Computed values

Q: What does DFT (r2SCAN) give for Irᵢ in monoclinic HfO₂ (charge -1, atom: Hf with 7 O at 2.05 to 2.37 Å and 1 Ir at 2.63 Å, 2.6 Å from the defect)?
A: The QTAIM atomic charge of Hf in the ground state is 2.53 e and the Bader charge difference Δq of Hf (defective minus pristine crystal) is -0.12 e.